{"formula": "YRh2B2C (100)", "sg": "No. 139", "case": "9.4 Å film", "xc": "HSE06", "calculated band gap [eV]": 0.00}
{"formula": "La3NPSb (110)", "sg": "No. 11", "case": "11.5 Å film", "xc": "vdW-DF3-opt1", "calculated band gap [eV]": 0.44}